With PET-OMat-S (machine-learned potential), we obtain for LiCuPO4 in R-3 (remark: not the ground state; without LO-TO splitting) a highest phonon wavenumber at q = 0 (without LO–TO splitting) of 1147 cm⁻¹.

With PBE+D3(BJ), we obtain for HfZrSe4 in P-3m1 (+1.5% biaxial strain in the (0001) plane) (remark: without LO-TO splitting) a highest phonon wavenumber at q = 0 (without LO–TO splitting) of 250 cm⁻¹.